Calculations on the gas-phase dissociative ionization e⁻ + MoF5(NHMe) → MoF5 + NHMe⁺ (rearranged) + 2 e⁻ with r2SCAN-D4//ωB97X-D3(BJ) (remark: not checked against measurements) yield a thermodynamic threshold (T = 0 K) of 8.59 eV.
Calculations on the Al(SiH3)2⁻ + SiH3 channel of dissociative attachment to Al(SiH3)3 in the gas phase with ωB97M-V//ωB97X-D3(BJ) (remark: not checked against measurements) yield a thermodynamic threshold (T = 0 K) of 0.98 eV.
With PBE0-D3(BJ)//ωB97X-D3(BJ), we obtain for the gas-phase dissociative electron attachment e⁻ + Rh(C5Me5)(CO)2 → Rh(CO)2⁻ + C5Me5 (remark: not checked against measurements) a thermodynamic threshold (T = 0 K) of 1.58 eV.
Calculations on the gas-phase dissociative ionization e⁻ + PtCl2(CO) → PtCl(CO) + Cl⁺ + 2 e⁻ with r2SCAN-D4//ωB97X-D3(BJ) (remark: not checked against measurements) yield a thermodynamic threshold (T = 0 K) of 15.83 eV.
With CCSD(T)//ωB97X-D3(BJ), we obtain for the ionizing collision of an electron with a free NiI(NH2) molecule producing Ni(NH2) + I⁺ + 2e (remark: not checked against measurements; includes a large, rough spin-orbit shift; spin-contaminated) a thermodynamic threshold (T = 0 K) of 13.20 eV.
With B2GP-PLYP-D3(BJ)//ωB97X-D3(BJ), we obtain for the gas-phase dissociative ionization e⁻ + TaH3 → TaH2⁺ + H + 2 e⁻ (remark: not checked against measurements) a thermodynamic threshold (T = 0 K) of 10.45 eV.
With PBE0-D3(BJ)//ωB97X-D3(BJ), we obtain for the dipolar dissociation (DD) channel e + MoH2Cl4 → H⁻ + [MoHCl4]⁺ + e (gas phase, rearranged cation) (remark: not checked against measurements; the neutral has a lower form) a thermodynamic threshold (T = 0 K) of 8.96 eV.
Calculations on the gas-phase dissociative ionization e⁻ + MgMe(OH) → MgMe + OH⁺ + 2 e⁻ with B2GP-PLYP-D3(BJ)//ωB97X-D3(BJ) (remark: not checked against measurements) yield a thermodynamic threshold (T = 0 K) of 17.65 eV.